formula & symmetry & system & method & remark & result \\
\hline
Ba$_2$AgCu & Pmc2$_1$, No. 26 & Sr$_{\mathrm{Ba}}$ center (next to 4 Ag and 3 Cu), 1 in 16 & DFT-r2SCAN & - & substitution energy -0.06 eV \\
YNi$_4$GaAl$_2$ & R$\bar{3}$m, No. 166 & (11$\bar{2}$0)-oriented surface, 4.0 Å film & optPBE-vdW & - & work function 4.42 eV \\
ZnSb2 & P21/c & (001) surface, 8.6 Å film & DFT-HSE06 & - & ionization energy 4.83 eV \\
CrCoP & Pnma, No. 62 & (010)-oriented surface, 7.0 Å film & DFT-r2SCAN & doubtful: it includes the strain energy of another functional's geometry & surface energy 2.21 J/m2 \\